We ran HSE06 on a complex of vanadium on the Si site and S on the C site in 4H-carborundum (No. 186) (4H polytype, charge 0, spin 3/2, on the quasi-cubic site of C and the quasi-cubic site of Si, about Cs symmetry, nucleus: Si with 4 C at 1.83 to 1.93 Å, 2.68 Å from the atom with the most spin) (remark: the isotropic part lacks core polarization) and found that its smallest-magnitude principal value of the ²⁹Si hyperfine tensor is -6.91 MHz, its intermediate-magnitude principal value of the ²⁹Si hyperfine tensor is -7.55 MHz and its largest-magnitude principal value of the ²⁹Si hyperfine tensor is -9.09 MHz. When a V_Si-Bi_Si pair in diamond cubic elemental silicon (charge 0, spin 1/2, about Cs symmetry, nucleus: Si with 3 Si at 2.34 to 2.35 Å and 1 Bi at 2.71 Å, 4.52 Å from the atom with the most spin, mean of 2 alike) is calculated with HSE06 (remark: the ground state is unsure; may be spin-contaminated; the isotropic part lacks core polarization), the smallest-magnitude principal value of the ²⁹Si hyperfine tensor is -33.4 MHz, the intermediate-magnitude principal value of the ²⁹Si hyperfine tensor is -34.5 MHz and the largest-magnitude principal value of the ²⁹Si hyperfine tensor is -67.1 MHz.